Simulation summary

1. bare W(110) slab, reaction Ru(cymene)(chd) → RuC16H20* + H* + H* (in which further bonds part too; Ru(cymene)(chd) = (1,3-cyclohexadiene)(p-cymene)ruthenium), A = 1.13 nm², P = 10 Pa: transition-state theory on r2SCAN+rVV10 (remark: this method missed its lab check on sticking probabilities; from a constrained structure, not a true saddle; other bonds change too; with estimated vibrations) log10(k$_{rev}$/s⁻¹) at 250 °C -20.2